Calculated properties

Within r2SCAN+SOC, orthorhombic fluorosulphonic acid in P212121 is found to have a spin splitting of the valence band of 0.00 meV and a spin splitting Δ_CB of 0.00 meV.

C6H12PN3S in R3m was studied in r2SCAN+rVV10, where its electric field gradient V_zz at P equals 1.10 ×10²¹ V/m², its EFG asymmetry parameter η at the P site equals 0.00, its electric field gradient V_zz at N equals -10.6 ×10²¹ V/m², its EFG asymmetry parameter η at the N site equals 0.16, its modulus of the nitrogen nuclear quadrupole coupling e²Qq/h equals 5.26 MHz and its position of the highest-frequency peak in the nitrogen NQR spectrum equals 4.15 MHz.